When gaseous Fe(CO)4(SMe2)⁺ (doublet, cation of: tetracarbonyl(dimethyl sulfide)iron) is calculated with ωB97X-D3(BJ), the energy of zero-point vibrations is 3.060 eV.